Simulation summary

1. orthorhombic MgHf₂O₅ [Cmcm], (001) face, 10.4 Å slab: LDA ionization potential 5.75 eV
2. AgHS [Aem2], sheet, 2 layers: r2SCAN+D3(BJ) ionization potential 5.47 eV
3. BaZnGe [P63/mmc], (11-20) surface, 8.8 Å film: PBEsol+D3(BJ) ionization potential 3.00 eV
4. monoclinic ZrSn₄S₂Se₈ [Cm], two-dimensional crystal, 2L: r2SCAN+D3(BJ) ionization potential 6.20 eV
5. monoclinic Ca₂AlTaO₆ [P2₁/c], (010) face, 10.8 Å slab: PBEsol ionization potential 5.97 eV
6. BaTiO3 [P21/m], (001) surface, 18.9 Å film: r2SCAN+rVV10+SOC ionization potential 5.45 eV
7. monoclinic SrTeO₄ (strontium tellurate) [P2/c], (001) face, 10.6 Å slab: HSE06 ionization potential 7.25 eV
8. BaAlSnH [P3m1], (11-20) surface, 4.6 Å film: r2SCAN+rVV10 ionization potential 3.75 eV
9. monoclinic YBiO₄ [C2/c], (010) face, 16.6 Å slab: r2SCAN ionization potential 7.34 eV
10. LiCN₄H₂O, two-dimensional crystal: HSE06 ionization potential 6.43 eV
11. rhombohedral InSbSeTe₂ [R3̄m], two-dimensional crystal, 1 ML: r2SCAN+rVV10 (remark: doubtful) ionization potential 5.59 eV
12. rhombohedral Pt₃TeSe₅ [R3], two-dimensional crystal, 1 ML: r2SCAN+D3(BJ) (remark: doubtful) ionization potential 5.88 eV
13. monoclinic LaBiO₂Se [P2₁/m], (010) face, 6.1 Å slab: HSEsol+SOC ionization potential 4.87 eV
14. As2O3 [C2], sheet, 3 layers: r2SCAN+D3(BJ) ionization potential 6.14 eV
15. monoclinic HfTiS₄ [C2/m], two-dimensional crystal, 1 ML: rVV10 ionization potential 6.26 eV
16. monoclinic Mg₂Cd₃Te₅ [C2], (100) face, 10.2 Å slab: r2SCAN ionization potential 5.45 eV